{"formula": "Cu5Au", "sg": "Cmmm", "xc": "DFT-r2SCAN", "G-modulus [GPa]": 50, "Young's modulus [GPa]": 136}
{"formula": "SbAsSe3", "sg": "Pnma", "xc": "r²SCAN+rVV10", "atomic volume [Å³/atom]": 26.4}
{"formula": "ordered Mg0.5Cd0.5Se0.5S0.5", "sg": "P3m1", "xc": "DFT-r2SCAN", "formation energy from the elements [eV atom⁻¹]": -1.17}
{"formula": "(112) Ni9GaB8 surface", "sg": "Cmcm", "case": "ISPIN = 1", "xc": "DFT-r2SCAN", "E_surf [J m⁻²]": 1.98}